{"compound": "Ti(N(CH3)2)4 adsorbed on Si-terminated C54-TiSi2(111) precovered with 13.2 H per nm²", "system": "slab area 1.82 × 10⁻¹⁴ cm² per cell", "method": "rev-vdW-DF2", "remark": "this method missed its lab check on clean surfaces; the surface itself rearranges; the layer rearranges into a lower form than its reference; the layer has a lower arrangement that the search missed; the search may have missed a lower arrangement of the layer; may include a further rebuilding of the surface; the clean surface was searched harder than the layer", "change in adsorbate binding energy from the clean surface (positive = weakened, negative = strengthened) [eV]": 0.24}
{"compound": "MoBr₄ adsorbed on Mo(110) with a precoverage of 10.7 CO nm⁻²", "system": "slab area 1.12 × 10⁻¹⁴ cm² per cell", "method": "optB88-vdW//rev-vdW-DF2", "remark": "the same calculation in rev-vdW-DF2 missed its lab check on clean surfaces; it may split as it lands; a ligand has nearly left the adsorbed molecule; an adsorbed state may be short-lived; it binds differently on the clean surface", "change in adsorbate binding energy from the clean surface (positive = weakened, negative = strengthened) [eV]": 4.43}
{"compound": "Al(CH3)2Cl adsorbed on Al/Sc-terminated Al3Sc(111) precovered with 2.5 Me-amd per nm²", "system": "2.03 nm² cell, Me-amd: N,N'-dimethylacetamidinate", "method": "optB88-vdW//rev-vdW-DF2", "remark": "the same calculation in rev-vdW-DF2 missed its lab check on clean surfaces; an adsorbed state may be short-lived; the clean surface's cell may differ in width; it binds differently on the clean surface", "change in adsorbate binding energy from the clean surface (positive = weakened, negative = strengthened) [eV]": 0.12}
{"compound": "(CH₃)₂NNH₂ on Ir(111) in the presence of preadsorbed EtCp (1.9 ligands/nm²)", "system": "slab area 1.61 × 10⁻¹⁴ cm² per cell", "method": "r2SCAN+rVV10//rev-vdW-DF2", "remark": "the same calculation in rev-vdW-DF2 missed its lab check on clean surfaces; the clean surface's cell may differ in width", "change in adsorbate binding energy from the clean surface (positive = weakened, negative = strengthened) [eV]": 0.75}
{"compound": "Al(C2H5)3 adsorbed on Al-terminated θ-CuAl2(001) precovered with 2.2 Me-amd per nm²", "system": "1.83 nm² cell, Me-amd: N,N'-dimethylacetamidinate", "method": "RPBE//rev-vdW-DF2", "remark": "the same calculation in rev-vdW-DF2 missed its lab check on clean surfaces; the surface itself rearranges; the layer has a lower arrangement that the search missed; the clean surface's cell may differ in width", "change in adsorbate binding energy from the clean surface (positive = weakened, negative = strengthened) [eV]": 1.20}
{"compound": "AlCl₃ on Al-terminated Al₃Ti(110) with 15.0 F atoms per nm² preadsorbed", "system": "slab area 1.4 × 10⁻¹⁴ cm² per cell", "method": "optB88-vdW//rev-vdW-DF2", "remark": "the same calculation in rev-vdW-DF2 missed its lab check on clean surfaces; the surface itself rearranges; the layer rearranges into a lower form than its reference; an adsorbed state may be short-lived; may include a further rebuilding of the surface; it binds differently on the clean surface", "change in adsorbate binding energy from the clean surface (positive = weakened, negative = strengthened) [eV]": 0.78}
{"compound": "atomic I adsorbed on Ru(0001) precovered with 1.9 chd per nm²", "system": "1.59 nm² cell, chd: 1,3-cyclohexadiene", "method": "r2SCAN+rVV10//rev-vdW-DF2", "remark": "the same calculation in rev-vdW-DF2 missed its lab check on clean surfaces; the clean surface's cell may differ in width", "change in adsorbate binding energy from the clean surface (positive = weakened, negative = strengthened) [eV]": 0.28}
{"compound": "SiH₂CH₃ adsorbate on Ni/Si-terminated NiSi(111) with a preadsorbed iPr-amd density of 1.3 nm⁻²", "system": "1.54 nm² cell, iPr-amd: N,N'-diisopropylacetamidinate", "method": "r2SCAN+rVV10//rev-vdW-DF2", "remark": "the same calculation in rev-vdW-DF2 missed its lab check on clean surfaces; the clean surface's cell may differ in width", "change in adsorbate binding energy from the clean surface (positive = weakened, negative = strengthened) [eV]": 0.12}
{"compound": "SiH2I2 adsorbed on Si-terminated NbSi2(10-12) precovered with 13.7 Si per nm²", "system": "1.53 nm² cell", "method": "optB88-vdW//rev-vdW-DF2", "remark": "the same calculation in rev-vdW-DF2 missed its lab check on clean surfaces; an adsorbate has partly split; an adsorbed state may be short-lived; it may split as it lands; the layer has a lower arrangement that the search missed; it binds differently on the clean surface", "change in adsorbate binding energy from the clean surface (positive = weakened, negative = strengthened) [eV]": 0.73}
{"compound": "SiH₂CH₃ adsorbate on Co/Si-terminated CoSi(100) with a preadsorbed iPr-amd density of 1.3 nm⁻²", "system": "1.56 nm² cell, iPr-amd: N,N'-diisopropylacetamidinate", "method": "r2SCAN+rVV10//rev-vdW-DF2", "remark": "the same calculation in rev-vdW-DF2 missed its lab check on clean surfaces; the slab's lower magnetic state isn't used; the clean surface's cell may differ in width", "change in adsorbate binding energy from the clean surface (positive = weakened, negative = strengthened) [eV]": -0.05}
{"compound": "Rh(CO)₂ on O/Rh(111) at an O precoverage of 9.9 atoms/nm²", "system": "slab area 1.01 × 10⁻¹⁴ cm² per cell", "method": "optB88-vdW//rev-vdW-DF2", "remark": "the same calculation in rev-vdW-DF2 missed its lab check on clean surfaces; a ligand is bound by another atom than usual; the search may have missed a lower arrangement of the layer", "change in adsorbate binding energy from the clean surface (positive = weakened, negative = strengthened) [eV]": 0.83}
{"compound": "SiH₂I₂ on Si-terminated Mo₃Si(110) with 5.9 I atoms per nm² preadsorbed", "system": "slab area 1.35 × 10⁻¹⁴ cm² per cell", "method": "r2SCAN+rVV10//rev-vdW-DF2", "remark": "the same calculation in rev-vdW-DF2 missed its lab check on clean surfaces; an adsorbed state may be short-lived; it may split as it lands; it binds differently on the clean surface", "change in adsorbate binding energy from the clean surface (positive = weakened, negative = strengthened) [eV]": 1.53}